{"formula": "4H-SiC", "sg": "P63mc", "case": "Ca on Si's site, on the quasi-cubic site of Si, net spin 1 μB at charge +1 and 2 μB at charge 0", "xc": "DFT-HSE06", "remark": "the spin is unsure; may be a broken-symmetry spin state; such values missed their lab check", "full width at half maximum of the emission band at 0 K for electron capture at charge +1 [eV]": 0.27}